Calculated properties

crystal & case & method & ionization energy [eV] \\
\hline
indium(II) selenide & 2D sheet, uniaxially strained in-plane by -0.8%, normal to a shortest lattice vector & r²SCAN & 6.24 \\